Relaxed structures from a DFT study of an adatom of Cr on free-standing monolayer InSe

They can include metastable forms and reference structures, such as a clean host or a free molecule. Learned potentials proposed many of the starting structures, and made any amorphous part.

A slab (CrIn72Se72, net moment 6 μB), relaxed in HSE06:
145
Lattice="24.2335 0 0 -12.1167 20.9868 0 0 0 21" pbc="T T F"
Se 0 2.4 7.107
Se -10.038 19.786 7.109
Se 10.039 19.787 7.11
Se 4.055 2.341 7.181
Se 8.086 2.332 7.208
Se 12.117 2.33 7.212
Se 16.148 2.332 7.208
Se 20.178 2.341 7.181
Se 6.063 5.836 7.208
Se 10.099 5.83 7.212
Se 14.135 5.83 7.212
Se 18.171 5.836 7.208
Se -2.024 5.851 7.198
Se 2.024 5.851 7.198
Se -4.04 9.332 7.212
Se 0 9.338 7.207
Se 4.04 9.332 7.212
Se 8.077 9.328 7.212
Se 12.117 9.325 7.212
Se 16.157 9.328 7.212
Se -6.054 12.822 7.212
Se -2.018 12.826 7.212
Se 2.018 12.826 7.212
Se 6.054 12.822 7.212
Se 10.094 12.818 7.208
Se 14.14 12.818 7.208
Se -8.062 16.309 7.199
Se -4.03 16.318 7.208
Se 0 16.321 7.212
Se 4.03 16.318 7.207
Se 8.062 16.308 7.198
Se 12.117 16.304 7.18
Se -6.037 19.814 7.198
Se -2.015 19.819 7.212
Se 2.015 19.819 7.212
Se 6.038 19.814 7.199
In 0.001 0.001 8.155
In 4.054 0.004 8.415
In 20.18 0.004 8.415
In 2.03 3.508 8.415
In 22.203 3.508 8.414
In 10.094 17.473 8.415
In 14.139 17.473 8.415
In 8.089 0.002 8.463
In 12.117 0.001 8.469
In 16.145 0.002 8.463
In 6.071 3.505 8.454
In 10.102 3.5 8.466
In 14.131 3.5 8.466
In 18.163 3.505 8.454
In 0 7.008 8.452
In 4.047 7.004 8.463
In 8.083 6.998 8.466
In 12.117 6.995 8.467
In 16.15 6.998 8.466
In 20.187 7.004 8.463
In -6.059 10.493 8.469
In -2.02 10.497 8.466
In 2.02 10.497 8.466
In 6.059 10.493 8.469
In 10.097 10.487 8.466
In 14.136 10.487 8.466
In -4.036 13.989 8.466
In 0 13.991 8.468
In 4.036 13.989 8.466
In 8.074 13.981 8.463
In 12.117 13.977 8.454
In 16.159 13.98 8.463
In -6.047 17.483 8.453
In -2.016 17.487 8.466
In 2.016 17.487 8.466
In 6.048 17.482 8.452
In 0.002 0.001 10.928
In 4.075 0.029 11.225
In 20.158 0.03 11.226
In 2.063 3.515 11.225
In 22.171 3.514 11.225
In 10.104 17.443 11.226
In 14.128 17.442 11.225
In 8.09 0.002 11.265
In 12.117 0 11.271
In 16.144 0.002 11.265
In 6.086 3.513 11.257
In 10.105 3.5 11.267
In 14.129 3.501 11.267
In 18.148 3.513 11.258
In 0 6.999 11.252
In 4.047 7.005 11.264
In 8.084 7 11.267
In 12.117 6.995 11.268
In 16.15 7 11.267
In 20.187 7.005 11.265
In -6.058 10.493 11.271
In -2.019 10.495 11.267
In 2.02 10.495 11.267
In 6.058 10.493 11.27
In 10.096 10.485 11.267
In 14.137 10.485 11.267
In -4.038 13.99 11.267
In 0 13.991 11.268
In 4.037 13.99 11.267
In 8.074 13.98 11.264
In 12.117 13.96 11.257
In 16.16 13.98 11.265
In -6.056 17.488 11.253
In -2.018 17.488 11.267
In 2.018 17.488 11.267
In 6.056 17.487 11.252
Se 0 2.255 12.417
Se -10.163 19.859 12.416
Se 10.165 19.86 12.416
Se 4.049 2.338 12.503
Se 8.083 2.332 12.521
Se 12.117 2.331 12.525
Se 16.151 2.332 12.521
Se 20.184 2.338 12.503
Se -2.018 5.819 12.505
Se 2.019 5.82 12.505
Se 6.061 5.834 12.52
Se 10.098 5.83 12.523
Se 14.135 5.83 12.523
Se 18.173 5.834 12.52
Se -4.037 9.328 12.525
Se 0 9.321 12.518
Se 4.037 9.329 12.525
Se 8.077 9.328 12.525
Se 12.117 9.326 12.523
Se 16.157 9.328 12.525
Se -6.056 12.826 12.525
Se -2.019 12.825 12.523
Se 2.019 12.825 12.523
Se 6.056 12.826 12.525
Se 10.095 12.82 12.52
Se 14.139 12.821 12.52
Se -8.086 16.329 12.505
Se -4.045 16.326 12.518
Se 0 16.322 12.523
Se 4.045 16.326 12.518
Se 8.085 16.329 12.506
Se 12.116 16.31 12.503
Se -6.067 19.825 12.506
Se -2.019 19.818 12.525
Se 2.02 19.818 12.525
Se 6.068 19.825 12.505
Cr -0.001 -0.002 13.893

A slab (CrIn72Se72, charge -1, net moment 3 μB), relaxed in r2SCAN+rVV10:
145
Lattice="24.0428 0 0 -12.0214 20.8217 0 0 0 21" pbc="T T F"
Se -7.896 16.146 7.339
Se 8.019 2.306 7.487
Se 12.032 2.315 7.513
Se 3.991 2.362 7.461
Se -2.003 5.775 7.534
Se 1.993 5.789 7.519
Se 6.016 5.802 7.492
Se 10.021 5.789 7.514
Se 14.028 5.784 7.526
Se 18.034 5.771 7.547
Se -4.003 9.247 7.521
Se 0.007 9.247 7.531
Se 4.018 9.264 7.524
Se 8.023 9.27 7.523
Se 12.027 9.262 7.526
Se 16.022 9.258 7.53
Se -5.992 12.707 7.503
Se -1.98 12.715 7.51
Se 2.026 12.727 7.535
Se -3.969 16.19 7.497
Se 0.029 16.193 7.515
Se 4.037 16.199 7.55
Se 12.021 16.205 7.53
Se -9.993 19.731 7.495
Se -6.011 19.658 7.496
Se -1.984 19.666 7.508
Se 2.035 19.667 7.539
Se -0.006 2.263 7.65
Se 16.039 2.31 7.551
Se 20.038 2.281 7.583
Se 6.036 12.74 7.556
Se 14.001 12.749 7.578
Se 10.05 12.759 7.635
Se 8.061 16.219 7.647
Se 6.057 19.676 7.593
Se 10.094 19.656 7.757
In 5.998 3.467 8.75
In -9.868 17.343 8.666
In 12.029 0 8.789
In 16.049 0 8.835
In 2.03 3.479 8.82
In 10.007 3.462 8.774
In 14.023 3.47 8.804
In 18.039 3.462 8.837
In 22.031 3.474 8.841
In -4 6.941 8.807
In 0.004 6.932 8.812
In 4.009 6.935 8.782
In 8.009 6.944 8.784
In 12.02 6.945 8.795
In 16.027 6.945 8.805
In -6.006 10.412 8.795
In -1.999 10.408 8.795
In 2.012 10.408 8.801
In 6.02 10.415 8.81
In 10.026 10.404 8.821
In 14.023 10.421 8.816
In -7.984 13.926 8.755
In -3.992 13.883 8.772
In 0.011 13.882 8.794
In 4.024 13.884 8.825
In -6.009 17.344 8.758
In 2.019 17.349 8.807
In -1.987 17.351 8.782
In -4.021 20.809 8.768
In 4.036 0.055 8.856
In 8.017 13.888 8.884
In 12.052 13.964 8.9
In 6.02 17.361 8.859
In 8.043 20.819 8.919
In 10.103 17.308 8.956
In -11.88 20.784 8.986
In -9.822 17.706 11.417
In 5.961 3.398 11.53
In -8.01 13.946 11.541
In 12.013 -0.001 11.573
In 16.023 0.004 11.62
In 2.026 3.44 11.606
In 9.996 3.457 11.558
In 14.01 3.473 11.587
In 18.023 3.472 11.623
In 21.989 3.532 11.613
In 0.004 6.923 11.598
In 4.005 6.919 11.568
In 7.987 6.909 11.569
In 12.012 6.942 11.58
In -4.021 6.972 11.59
In 16.018 6.951 11.589
In -6.022 10.434 11.577
In -2.003 10.406 11.579
In 2.005 10.399 11.585
In 6.007 10.397 11.595
In 10.003 10.377 11.597
In 14.015 10.427 11.598
In -3.998 13.877 11.557
In -0.002 13.879 11.579
In 4.004 13.875 11.611
In -6.005 17.331 11.553
In 1.984 17.348 11.59
In -2.005 17.351 11.565
In 5.955 17.357 11.636
In -4.04 20.806 11.552
In 20.023 0.004 11.706
In 7.995 13.873 11.666
In 12.04 13.967 11.705
In 10.031 17.237 11.746
In -8.202 20.449 11.676
In 0.119 0.043 11.801
Se 4.01 2.177 12.763
Se 7.998 2.303 12.821
Se 12.004 2.314 12.847
Se 5.993 5.727 12.822
Se 10.008 5.771 12.837
Se -6.016 12.748 12.827
Se -2.001 12.717 12.848
Se -8.024 16.229 12.808
Se -3.984 16.175 12.835
Se -2.008 19.665 12.832
Se 16.005 2.325 12.884
Se 20.018 2.344 12.934
Se -0.062 2.451 12.897
Se -2.033 5.843 12.89
Se 2.015 5.778 12.865
Se 14.015 5.787 12.86
Se 18.022 5.802 12.869
Se -0.001 9.249 12.857
Se 4.002 9.232 12.855
Se 7.996 9.213 12.865
Se 12.022 9.244 12.873
Se -4.021 9.283 12.861
Se 16.027 9.263 12.86
Se 1.991 12.711 12.863
Se 5.981 12.691 12.903
Se 10.012 12.67 12.87
Se 14.071 12.74 12.864
Se -0.013 16.188 12.858
Se 3.954 16.183 12.896
Se 7.897 16.186 12.935
Se -5.959 19.612 12.875
Se 1.986 19.663 12.865
Se 5.974 19.664 12.939
Se 10.043 19.631 12.958
Se 11.607 15.934 13.403
Cr 12.576 18.2 13.457
Se -10.139 20.242 13.661

A slab (CrIn72Se72, charge -1, net moment 5 μB), relaxed in r2SCAN+rVV10:
145
Lattice="24.0428 0 0 -12.0214 20.8217 0 0 0 21" pbc="T T F"
Se 20.042 2.437 7.046
Se 5.915 19.599 6.998
Se 7.986 2.306 7.237
Se 12 2.312 7.187
Se 16.021 2.319 7.157
Se -1.999 5.798 7.227
Se 5.989 5.767 7.241
Se 9.995 5.778 7.209
Se 14.008 5.794 7.172
Se 18.017 5.847 7.157
Se 4 9.233 7.243
Se 8.002 9.242 7.229
Se -4.002 9.284 7.202
Se 0.009 9.255 7.23
Se 12.007 9.26 7.208
Se 16.018 9.29 7.18
Se -6.011 12.744 7.219
Se -1.992 12.732 7.218
Se 2.017 12.72 7.231
Se 6.02 12.72 7.241
Se 10 12.718 7.217
Se 14.02 12.753 7.203
Se -8.004 16.194 7.203
Se -4.005 16.201 7.228
Se 0.002 16.192 7.206
Se 4.016 16.176 7.209
Se -6.021 19.66 7.23
Se -2.012 19.668 7.216
Se 1.982 19.664 7.182
Se -0.045 2.246 7.328
Se 3.974 2.305 7.257
Se 1.985 5.745 7.27
Se -10.059 19.697 7.317
Se 9.939 19.696 7.314
Se 8.082 16.222 7.35
Se 11.927 16.249 7.378
In 19.807 0.116 8.387
In 14.025 3.468 8.437
In 18.052 3.498 8.39
In 16.011 6.965 8.442
In 4.046 20.798 8.406
In 12.027 0.002 8.476
In 5.976 3.453 8.523
In 10.008 3.461 8.483
In 21.985 3.465 8.511
In -0.012 6.94 8.517
In 3.985 6.916 8.525
In 7.997 6.926 8.501
In 12.011 6.935 8.466
In -4.015 6.957 8.464
In -6.016 10.42 8.473
In -1.997 10.417 8.493
In 2.005 10.411 8.511
In 6.003 10.403 8.509
In 10.006 10.41 8.495
In 14.016 10.432 8.465
In -8.02 13.896 8.494
In -3.998 13.885 8.492
In 0.012 13.887 8.493
In 4.018 13.887 8.509
In 8.02 13.877 8.532
In 12.001 13.873 8.501
In -10.004 17.354 8.486
In -6.016 17.353 8.505
In -1.992 17.356 8.489
In 2.016 17.357 8.465
In 6.003 17.408 8.459
In -8.018 20.815 8.547
In -4.017 20.808 8.504
In 1.951 3.421 8.554
In 9.975 17.502 8.728
In 11.947 20.766 8.735
In 20.268 0.195 11.147
In 14.03 3.461 11.218
In 18.021 3.526 11.175
In 12.016 6.921 11.25
In 16.014 6.959 11.224
In 14.038 10.387 11.249
In -9.939 17.371 11.248
In 2.046 17.37 11.249
In 4.168 20.812 11.197
In 12.09 0.001 11.258
In 1.924 3.368 11.337
In 5.979 3.448 11.308
In 10.018 3.456 11.267
In 21.972 3.541 11.313
In -0.003 6.95 11.299
In 3.976 6.9 11.309
In 7.998 6.917 11.285
In -4.029 6.978 11.25
In -6.014 10.422 11.258
In -1.991 10.421 11.278
In 2.014 10.423 11.295
In 5.998 10.388 11.294
In 10.008 10.386 11.281
In 12.057 13.748 11.278
In 8.027 13.845 11.309
In -8.006 13.886 11.284
In -3.983 13.883 11.275
In 0.027 13.896 11.278
In 4.041 13.906 11.293
In -5.983 17.347 11.296
In -1.965 17.358 11.273
In 6.073 17.417 11.251
In -7.955 20.795 11.337
In -3.967 20.807 11.288
In 23.143 0.021 11.45
In 10.028 17.435 11.568
Se 12.038 2.317 12.527
Se 16.047 2.316 12.453
Se 10.019 5.771 12.542
Se 14.028 5.773 12.506
Se 17.999 5.828 12.502
Se 12.031 9.232 12.528
Se -4.012 9.287 12.54
Se 16.034 9.25 12.532
Se -5.993 12.729 12.542
Se 0.045 16.213 12.543
Se 4.055 16.24 12.528
Se -10.068 19.702 12.452
Se -1.936 19.67 12.546
Se 2.109 19.692 12.493
Se 6.229 19.748 12.46
Se -0.125 2.318 12.618
Se 3.993 2.295 12.607
Se 8.018 2.305 12.553
Se 19.935 2.449 12.562
Se 1.971 5.737 12.57
Se 6.002 5.769 12.577
Se -2.037 5.867 12.569
Se 3.995 9.229 12.57
Se 8.008 9.228 12.561
Se 0.008 9.275 12.567
Se -1.978 12.736 12.553
Se 2.028 12.745 12.56
Se 6.008 12.694 12.576
Se 10.028 12.676 12.59
Se 14.076 12.664 12.572
Se 7.962 16.132 12.597
Se 12.132 16.079 12.553
Se -7.978 16.185 12.582
Se -3.965 16.193 12.552
Se -5.935 19.641 12.6
Se 10.345 19.218 13.466
Cr 12.561 18.263 14.002

A slab (CrIn72Se72, charge -1, net moment 5 μB), relaxed in r2SCAN+rVV10:
145
Lattice="24.0428 0 0 -12.0214 20.8217 0 0 0 21" pbc="T T F"
Se 14.127 12.677 7.003
Se 9.912 12.671 7.051
Se -0.005 2.32 7.198
Se 3.986 2.294 7.199
Se 8.015 2.297 7.205
Se 12.037 2.297 7.203
Se 16.049 2.292 7.23
Se 20.045 2.307 7.223
Se -2.01 5.783 7.22
Se 1.987 5.772 7.215
Se 5.986 5.756 7.176
Se 10.018 5.764 7.167
Se 14.037 5.767 7.183
Se 18.034 5.776 7.211
Se 3.979 9.243 7.197
Se 7.969 9.21 7.154
Se 12.02 9.246 7.156
Se 16.039 9.237 7.183
Se -4.007 9.258 7.203
Se -0.012 9.26 7.213
Se -6 12.741 7.21
Se -2.008 12.738 7.228
Se 1.999 12.731 7.225
Se 5.998 12.72 7.224
Se -4.009 16.204 7.24
Se 0.021 16.198 7.238
Se -5.996 19.651 7.214
Se -1.987 19.659 7.225
Se 2.029 19.654 7.234
Se 12.034 16.111 7.308
Se 4.05 16.197 7.264
Se 8.093 16.187 7.319
Se 6.035 19.64 7.25
Se 10.011 19.612 7.304
Se -8.072 16.237 7.35
Se -10.015 19.557 7.379
In 8.003 6.914 8.437
In 12.023 6.941 8.433
In 9.985 10.415 8.39
In 14.025 10.457 8.408
In 12.036 13.632 8.394
In 20.046 -0.001 8.539
In 24.03 0.007 8.482
In -2.003 3.465 8.496
In 1.994 3.455 8.489
In 5.997 3.452 8.462
In 10.028 3.464 8.461
In 14.038 3.465 8.477
In 18.048 3.467 8.497
In -0.009 6.946 8.487
In 4.001 6.93 8.469
In 16.025 6.944 8.473
In 20.027 6.948 8.484
In -2.015 10.418 8.49
In 1.996 10.413 8.488
In 6.001 10.394 8.461
In 18.02 10.419 8.465
In 8.046 13.839 8.51
In 15.983 13.846 8.463
In -4.017 13.887 8.509
In 0 13.881 8.506
In 4.014 13.871 8.512
In -1.992 17.348 8.505
In 2.035 17.344 8.518
In 6.08 17.33 8.546
In -6.011 17.358 8.532
In -7.994 20.809 8.499
In -4.001 20.81 8.492
In 0.022 20.813 8.494
In 4.039 20.8 8.515
In 13.915 17.237 8.725
In 10.101 17.314 8.723
In 23.983 0.054 11.244
In 6.024 3.494 11.246
In 10.038 3.475 11.245
In 8.007 6.918 11.219
In 12.028 6.948 11.215
In 5.989 10.372 11.247
In 9.977 10.375 11.176
In 17.995 10.438 11.25
In 13.954 10.554 11.199
In 11.738 13.993 11.155
In 8.042 0.003 11.278
In 4.109 0.1 11.276
In 20.035 0.061 11.329
In -2.015 3.498 11.287
In 1.996 3.474 11.278
In 14.038 3.476 11.261
In 18.025 3.51 11.281
In 3.999 6.932 11.253
In -0.014 6.96 11.27
In 15.994 6.998 11.255
In 20.011 6.97 11.269
In -2.029 10.426 11.275
In 1.989 10.416 11.273
In 7.988 13.788 11.312
In -4.044 13.897 11.292
In -0.014 13.883 11.29
In 4.002 13.874 11.294
In 15.941 13.902 11.255
In 2.055 17.343 11.303
In 6.141 17.334 11.33
In -5.985 17.38 11.309
In -1.976 17.351 11.29
In 0.03 20.819 11.278
In 4.042 20.804 11.3
In 10.44 16.573 11.443
In 13.951 17.318 11.564
Se 8.029 2.332 12.523
Se 12.033 2.32 12.537
Se 16.034 2.32 12.547
Se -2.023 5.82 12.547
Se 1.99 5.795 12.537
Se 6.012 5.791 12.528
Se 10.026 5.791 12.502
Se 14.014 5.795 12.523
Se 17.996 5.836 12.541
Se 3.981 9.232 12.537
Se 7.993 9.203 12.499
Se -4.044 9.281 12.54
Se -0.022 9.269 12.548
Se 12.01 9.266 12.452
Se 15.954 9.329 12.492
Se -6.071 12.742 12.53
Se 13.846 12.869 12.463
Se 10.011 19.596 12.454
Se -9.97 19.821 12.544
Se -0.011 2.348 12.574
Se 4.034 2.389 12.571
Se 20.02 2.388 12.591
Se 9.951 12.57 12.564
Se -2.031 12.734 12.557
Se 1.983 12.721 12.563
Se 5.955 12.652 12.565
Se 8.07 16.083 12.617
Se -7.932 16.181 12.598
Se -3.977 16.208 12.574
Se 0.029 16.196 12.566
Se 4.064 16.19 12.563
Se -5.973 19.698 12.59
Se -1.976 19.672 12.557
Se 2.022 19.664 12.57
Se 6.035 19.663 12.598
Se 12.243 16.698 13.455
Cr 11.972 19.094 13.997

A slab (CrIn72Se72, charge -1, net moment 3 μB), relaxed in HSE06:
145
Lattice="24.2335 0 0 -12.1167 20.9868 0 0 0 21" pbc="T T F"
Se -7.947 16.267 7.352
Se 8.08 2.33 7.529
Se 12.123 2.338 7.547
Se 4.025 2.38 7.512
Se 6.063 5.848 7.536
Se -4.033 9.322 7.547
Se -6.036 12.807 7.53
Se -1.995 12.817 7.539
Se -3.996 16.319 7.522
Se 0.029 16.323 7.542
Se -6.067 19.823 7.545
Se -2.007 19.826 7.542
Se -10.091 19.896 7.5
Se 16.162 2.333 7.575
Se 20.195 2.306 7.603
Se -2.018 5.824 7.56
Se 2.011 5.835 7.554
Se 10.099 5.838 7.553
Se 14.135 5.835 7.559
Se 18.174 5.823 7.572
Se 0.008 9.323 7.56
Se 4.05 9.337 7.559
Se 8.087 9.345 7.562
Se 12.119 9.34 7.566
Se 16.146 9.337 7.561
Se 2.043 12.829 7.564
Se 6.084 12.841 7.589
Se 14.103 12.856 7.617
Se 4.066 16.328 7.574
Se 12.111 16.332 7.564
Se 2.044 19.826 7.564
Se 6.097 19.833 7.611
Se -0.005 2.283 7.681
Se 10.133 12.865 7.675
Se 8.125 16.348 7.674
Se 10.166 19.812 7.779
In -9.938 17.489 8.634
In 12.121 0.003 8.799
In 16.172 0.003 8.835
In 2.041 3.508 8.837
In 6.046 3.498 8.777
In 10.086 3.494 8.792
In 14.133 3.502 8.812
In 18.18 3.494 8.837
In 22.204 3.504 8.845
In -4.033 6.997 8.811
In 0.003 6.989 8.82
In 4.039 6.993 8.8
In 8.071 7.003 8.803
In 12.113 7.004 8.811
In 16.152 7.004 8.813
In -6.052 10.495 8.801
In -2.014 10.492 8.801
In 2.027 10.493 8.811
In 6.067 10.5 8.824
In 10.103 10.493 8.84
In 14.133 10.509 8.831
In -8.046 14.033 8.759
In -4.022 13.995 8.779
In 0.013 13.995 8.801
In 4.055 13.997 8.831
In -6.054 17.479 8.763
In -2.001 17.49 8.79
In 2.034 17.49 8.81
In -4.055 20.98 8.789
In 4.036 0.043 8.867
In 20.216 0.001 8.914
In 8.081 14.002 8.895
In 12.145 14.082 8.928
In 6.066 17.501 8.86
In 10.178 17.452 8.97
In -11.988 20.947 8.995
In -9.843 17.819 11.391
In 12.109 0.001 11.597
In 16.149 0.008 11.635
In 6.01 3.433 11.572
In 2.042 3.472 11.636
In 10.076 3.489 11.591
In 14.121 3.504 11.61
In 18.164 3.504 11.637
In 22.166 3.561 11.631
In -4.051 7.025 11.608
In 0.004 6.983 11.621
In 4.035 6.978 11.601
In 8.051 6.97 11.602
In 12.107 7.002 11.611
In 16.145 7.01 11.611
In -6.063 10.511 11.598
In -2.018 10.491 11.6
In 2.02 10.485 11.609
In 6.052 10.481 11.624
In 10.08 10.466 11.631
In 14.127 10.515 11.628
In -8.061 14.045 11.56
In -4.026 13.99 11.579
In 0 13.991 11.6
In 4.033 13.988 11.632
In -6.038 17.47 11.571
In -2.012 17.489 11.587
In 2.002 17.489 11.608
In -4.065 20.976 11.588
In 20.178 0.01 11.713
In 8.054 13.985 11.69
In 5.999 17.497 11.65
In -8.259 20.624 11.705
In 0.1 0.04 11.827
In 12.125 14.081 11.751
In 10.096 17.392 11.777
Se 4.041 2.21 12.78
Se 8.065 2.324 12.836
Se 6.042 5.784 12.837
Se 10.088 5.821 12.848
Se -6.054 12.84 12.827
Se -2.015 12.82 12.847
Se -8.052 16.338 12.807
Se -4.003 16.305 12.836
Se -2.018 19.82 12.838
Se 12.102 2.334 12.852
Se 16.134 2.345 12.88
Se 20.174 2.366 12.924
Se -0.064 2.47 12.895
Se 2.027 5.83 12.871
Se 14.128 5.836 12.863
Se -2.048 5.888 12.888
Se 18.165 5.85 12.865
Se -0.002 9.327 12.859
Se 4.031 9.31 12.862
Se 8.057 9.292 12.876
Se 12.118 9.323 12.881
Se 16.156 9.34 12.862
Se -4.048 9.352 12.861
Se 2.007 12.816 12.864
Se 6.024 12.797 12.905
Se 10.08 12.774 12.886
Se 14.186 12.848 12.867
Se -0.006 16.319 12.858
Se 3.986 16.316 12.893
Se 7.951 16.316 12.934
Se -6.004 19.765 12.879
Se 2.005 19.822 12.864
Se 6.021 19.825 12.927
Se 10.103 19.802 12.948
Se 11.663 16.07 13.421
Cr 12.836 18.258 13.527
Se -10.222 20.424 13.648

A slab (CrIn72Se72, charge -2, net moment 4 μB), relaxed in r2SCAN+rVV10:
145
Lattice="24.0428 0 0 -12.0214 20.8217 0 0 0 21" pbc="T T F"
Se 3.983 2.432 7.117
Se -7.92 16.17 7.183
Se -5.956 19.625 7.175
Se 8.018 2.307 7.28
Se 12.041 2.319 7.31
Se 1.985 5.796 7.33
Se 6.025 5.819 7.291
Se 10.026 5.797 7.317
Se 14.033 5.791 7.342
Se -4.004 9.251 7.348
Se 4.022 9.274 7.333
Se 8.031 9.279 7.34
Se -5.998 12.717 7.331
Se -1.977 12.713 7.329
Se -3.967 16.183 7.314
Se 0.044 16.187 7.323
Se -1.949 19.659 7.291
Se 2.06 19.666 7.343
Se 16.05 2.313 7.367
Se 20.052 2.28 7.408
Se -2 5.768 7.359
Se 18.038 5.775 7.37
Se 0.006 9.248 7.351
Se 12.032 9.271 7.352
Se 16.022 9.267 7.356
Se 2.035 12.729 7.355
Se 6.05 12.749 7.381
Se 14 12.765 7.419
Se 4.058 16.202 7.374
Se 12.023 16.224 7.375
Se 6.088 19.677 7.417
Se -9.926 19.782 7.421
Se 0 2.213 7.55
Se 10.064 12.772 7.478
Se 8.089 16.236 7.5
Se 10.165 19.68 7.685
In 5.948 3.447 8.507
In -4.037 20.777 8.518
In 12.044 -0.001 8.584
In 2.08 3.455 8.602
In 10 3.459 8.565
In 14.026 3.47 8.61
In -3.992 6.939 8.63
In 0.007 6.928 8.634
In 4.01 6.934 8.58
In 8.009 6.945 8.593
In 12.019 6.947 8.609
In 16.03 6.95 8.625
In -6.006 10.425 8.621
In -1.995 10.411 8.618
In 2.016 10.406 8.617
In 6.025 10.417 8.625
In 10.028 10.412 8.648
In 14.024 10.437 8.646
In -3.99 13.888 8.593
In 0.015 13.883 8.61
In 4.033 13.887 8.646
In -7.985 13.957 8.592
In -9.877 17.378 8.561
In -6.011 17.393 8.552
In -1.98 17.353 8.579
In 2.029 17.351 8.617
In 4.051 20.819 8.645
In 4.219 0.176 8.709
In -1.998 3.467 8.683
In 18.054 3.46 8.656
In 8.028 13.9 8.72
In 6.038 17.369 8.694
In 20.091 0.004 8.766
In 12.062 13.996 8.751
In 10.132 17.318 8.842
In -11.782 20.765 8.983
In 5.888 3.319 11.295
In 9.98 3.45 11.346
In -9.772 17.899 11.277
In -4.061 20.783 11.306
In 16.025 0.001 11.43
In 2.031 3.401 11.398
In 14.004 3.472 11.393
In 18.029 3.471 11.442
In 0.005 6.909 11.42
In 4.002 6.903 11.366
In 7.97 6.882 11.376
In 12.005 6.94 11.394
In -4.016 6.972 11.414
In 16.017 6.956 11.408
In -6.025 10.449 11.404
In -1.999 10.405 11.402
In 2.007 10.391 11.401
In 6.005 10.388 11.411
In 9.993 10.367 11.422
In 14.014 10.44 11.428
In -3.998 13.88 11.375
In -0.001 13.879 11.395
In 4.007 13.872 11.432
In -8.018 13.991 11.378
In 1.987 17.349 11.401
In -6.007 17.362 11.361
In -2.001 17.356 11.362
In -0.007 20.819 11.365
In 20.024 0.002 11.546
In 21.996 3.519 11.451
In 7.996 13.875 11.5
In 5.964 17.36 11.47
In -8.239 20.366 11.537
In 12.035 13.985 11.56
In 10.059 17.261 11.636
In -11.822 20.769 11.833
Se 3.971 2.116 12.607
Se 7.975 2.286 12.572
Se 11.993 2.314 12.641
Se 5.978 5.676 12.598
Se 10.002 5.758 12.642
Se -3.976 16.181 12.632
Se -8.02 16.267 12.635
Se -2.004 19.673 12.613
Se 15.998 2.326 12.691
Se -0.051 2.468 12.727
Se -2.035 5.846 12.719
Se 2.022 5.757 12.661
Se 14.012 5.785 12.671
Se 18.019 5.807 12.686
Se 0.003 9.243 12.675
Se 4.003 9.216 12.665
Se 7.985 9.188 12.679
Se 12.021 9.239 12.693
Se -4.023 9.288 12.681
Se 16.026 9.266 12.683
Se -1.998 12.717 12.668
Se 1.992 12.706 12.677
Se 5.977 12.68 12.724
Se 10.003 12.652 12.7
Se 14.077 12.745 12.697
Se -6.019 12.761 12.651
Se -0.011 16.19 12.665
Se 3.951 16.181 12.713
Se -5.91 19.614 12.712
Se 1.983 19.666 12.67
Se 20.007 2.352 12.77
Se 7.892 16.177 12.774
Se 9.974 19.635 12.836
Se 5.954 19.667 12.768
Se 11.594 15.91 13.288
Cr 12.696 18.116 13.441
Se -10.298 20.26 13.883
